Task: estimate the DFT (LDA) result for Ba2CaZnO4 (Cmmm, No. 65).
Answer: V/N 17 Å³ per atom

Task: estimate the DFT-HSE06 result for SiGe (P63mc) (+0.5% biaxial strain in the (10-10) plane).
Answer: V/N 22 Å³ per atom

Q: What does PET-OMat-S (machine-learned potential) give for Mo2AlRh (Cmmm, No. 65)?
A: The V/N is 15 Å³ per atom.

Q: What does DFT-r2SCAN give for HfZr2PbO8 (I-42m, No. 121) (under an applied pressure of 10 GPa)?
A: The V/N is 11 Å³ per atom.